Simulation summary

[GGA-PBE] Mg3Cd3Se5S (space group P31m): density = 4.188 g/cm³, mean distance to the nearest neighbour = 2.579 Å, lattice constant a = 7.421 Å, lattice constant c = 6.959 Å, mean distance from S to its 4 nearest neighbours = 2.517 Å, mean distance from Se to its 4 nearest neighbours = 2.642 Å
[GGA-PBE] θ-aluminum(III) oxide (001) (space group C2/m), 11.0 Å thick: electron affinity = 3.8 eV [experiment: Al2O3 (amorphous): electron affinity 3 eV]